amorphous oxide with a metal composition of In:Ga:Zn = 1:1:4, Zn atom (bonded to 4 O; 3.15 Å from the defect) at an O vacancy (charge 0; the missing O was bonded to 1 Ga and 2 Zn; nearest metals Ga at 1.5 Å, Zn at 1.7 Å, Zn at 2.2 Å, Zn at 3.1 Å and Zn at 3.2 Å)
functional: LAK on r²SCAN geometries
remark: such values missed their lab check; a learned potential made the glass
C_Q (e²qQ/h) of ⁶⁷Zn: 45.5 MHz

amorphous In-Zn oxide (In:Zn = 1:2), Zn atom (neighbours O at 1.91, 1.96, 2.01 and 2.01 Å; nearest metal In at 2.86 Å; 2.46 Å from the defect) at interstitial H (charge +1; as a hydroxyl; nearest metals Zn at 2.4 Å, Zn at 2.5 Å, Zn at 2.6 Å, In at 2.7 Å and Zn at 3.0 Å)
functional: LAK on r²SCAN geometries
remark: such values missed their lab check; a learned potential made the glass
C_Q (e²qQ/h) of ⁶⁷Zn: -17.4 MHz
quadrupole asymmetry parameter η: 0.85

amorphous gallium-zinc oxide (1:5 Ga:Zn), Zn atom (bonded to 4 O; 3.94 Å from the defect) at an O vacancy (charge 0; the missing O was bonded to 1 Ga and 3 Zn; nearest metals Zn at 1.4 Å, Zn at 1.8 Å, Zn at 1.9 Å, Ga at 3.0 Å and Zn at 3.4 Å)
functional: r²SCAN
remark: such values missed their lab check; a learned potential made the glass; includes a lasting rearrangement of the glass
C_Q (e²qQ/h) of ⁶⁷Zn: 18.5 MHz
quadrupole asymmetry parameter η: 0.75

amorphous oxide with a metal composition of In:Ga:Zn = 2:1:2, Zn atom (bonded to 4 O; 2.98 Å from the defect) at interstitial H (charge +1; as a hydroxyl; nearest metals In at 2.5 Å, In at 2.5 Å, In at 2.7 Å, Zn at 3.0 Å and In at 3.3 Å)
functional: HSE06 on r²SCAN geometries
remark: such values missed their lab check; a learned potential made the glass
C_Q (e²qQ/h) of ⁶⁷Zn: 24.7 MHz

amorphous gallium-zinc oxide (1:2 Ga:Zn), Zn atom (bonded to 4 O at 1.93 to 1.96 Å), defect-free, quenched sample 7
functional: LAK on r²SCAN geometries
remark: such values missed their lab check; a learned potential made the glass
C_Q (e²qQ/h) of ⁶⁷Zn: 8.8 MHz

amorphous gallium-zinc oxide (1:1 Ga:Zn), Zn atom (bonded to 3 O and 1 H; to 4 O without the defect; 1.77 Å from the defect) at an O vacancy holding two H (charge +2; as one H on metal and a hydroxyl; the missing O was bonded to 2 Ga and 1 Zn; nearest metals Ga at 1.5 Å, Zn at 2.4 Å, Ga at 2.5 Å, Zn at 3.1 Å and Zn at 3.3 Å)
functional: LAK on r²SCAN geometries
remark: such values missed their lab check; a learned potential made the glass
C_Q (e²qQ/h) of ⁶⁷Zn: 20.9 MHz

amorphous oxide with a metal composition of In:Ga:Zn = 1:3:6, Zn atom (bonded to 4 O; 2.86 Å from the defect) at an O vacancy (charge +2; the missing O was bonded to 4 Zn; nearest metals Zn at 2.1 Å, Zn at 2.6 Å, Zn at 2.8 Å, Zn at 2.9 Å and Ga at 3.5 Å)
functional: LAK on r²SCAN geometries
remark: such values missed their lab check; a learned potential made the glass
C_Q (e²qQ/h) of ⁶⁷Zn: 36.0 MHz

amorphous gallium-zinc oxide (2:1 Ga:Zn), Zn atom (bonded to 4 O at 1.95 to 2.03 Å), defect-free, quenched sample 5
functional: LAK on r²SCAN geometries
remark: such values missed their lab check; a learned potential made the glass
C_Q (e²qQ/h) of ⁶⁷Zn: 28.0 MHz